DFT results

According to DFT (PBEsol), La2Ag2SbP (space group P-6m2) has a bulk modulus K of 80 GPa.

At the DFT (PBEsol) level, PtGaSi (space group F-43m, #216) shows a minimum optical phonon frequency ω_min at the Γ point (imaginary modes negative) of 184.7 cm-1 and an electron MFP at 300 K of 7.480 nm.

According to GW (G₀W₀@HSE06), KTlS3 (space group Cmc21, #36) (strained +2.25% in shear between [001] and [010]) has a theoretical direct gap E_g,dir of 2.317 eV.

According to SOGGA, CrFeB8 (space group P2/m) has a cell volume per atom of 7 Å^3/atom.

According to r2SCAN meta-GGA, Lu2Sc4TaO12 (space group P1, #1) has a highest Γ-point phonon frequency of the simulation cell of 788.1 cm-1 and an excess enthalpy over a mechanical mixture of R-3 Sc6TaO12 and R-3 Lu6TaO12 of 5.346 meV/atom.

At the DFT-LDA level, Na2LiTlI4 (space group Cmmm) shows a conduction-band effective mass of 0.34 m_0.

According to r2SCAN meta-GGA, HfTa3Ga4Sb4 (space group I4mm) has a cell volume per atom of 20 Å^3/atom.

At the DFT (PBEsol) level, IrPt4 (space group I4/m, #87) (uniaxially strained by +2% along [110], zero transverse strain) shows a minimum optical phonon frequency ω_min at the Γ point (imaginary modes negative) of 93.68 cm-1.